At the HSE level, N on Ge's site next to interstitial O in diamond-cubic Ge [Fd-3m] (at the measured lattice, charge -1, C1 symmetry) shows an O–Ge separation averaged over 2 neighbours of the defect's oxygen atom (64-site supercell, single-k-point sampling) of 1.766 Å and a N–Ge separation averaged over 3 neighbours of the defect's nitrogen atom (64-site supercell, single-k-point sampling) of 1.911 Å.